* Hf4ZnC2P in P-6m2: optB86b-vdW formation energy -0.89 eV/atom
* MgPb2SnSeS3 in Pm: SCAN formation energy -0.76 eV/atom
* Zn3GaAlS6 in R3m: rev-vdW-DF2 (remark: doubtful: it includes the strain energy of another functional's geometry) formation energy -0.87 eV/atom
* Li2MgBr4 in Cmmm: TM formation energy -1.74 eV/atom
* calcium hafnate (CaHfO3) in R3c: HSE06 (remark: doubtful: it includes the strain energy of another functional's geometry) formation energy -3.45 eV/atom; vs experiment: CaHfO3 (Pnma): formation enthalpy -433 kcal/mol (298 K)
* barium hexafluorostannate (BaSnF6) in Fm-3m: PET-MAD-S 1.6 (machine-learned potential) formation energy -3.31 eV/atom
* SnMoS4 in Amm2: LDA (remark: doubtful: it includes the strain energy of another functional's geometry) formation energy -0.47 eV/atom
* Ti6CoCuRh4 in I4/mmm: r2SCAN formation energy -0.62 eV/atom
* In4PAs3 in I-42m: WC formation energy -0.20 eV/atom
* Fr3CsAt4 in Im-3m: SCAN+rVV10 formation energy -1.72 eV/atom
* CsLi2AsBr6 in R-3: r2SCAN+D3(BJ) formation energy -1.46 eV/atom
* Ti2Rh6B in Fm-3m: HSE06 formation energy -0.87 eV/atom